Calculated properties

free-standing HfO2 slab (parent phase: tetragonal P42/nmc, orientation: (112), cation layers: 8), hkl for a 3.6 × 3.6 × 5.2 Å cell, 3 O_ads (peroxo) per 36 Å² cell per side by one-shot HSE06 on r²SCAN+rVV10 orbitals and geometries (remark: not checked against measurements) -> total energy of the corresponding bulk phase relative to the bulk m-phase (P21/c) 155.5 meV per cation
substrate-free ZrO2 film with a thickness of 6 cation layers, cut parallel to the (001) plane of the polar Pca21 crystal, polar axis [001], 3 H2O added to each side of the 27 Å² surface cell, positive and negative refer to the as-cut polarization by r²SCAN on r²SCAN+rVV10 geometries (remark: not checked against measurements) -> total energy of the corresponding bulk phase relative to the bulk m-phase (P21/c) 50.0 meV per cation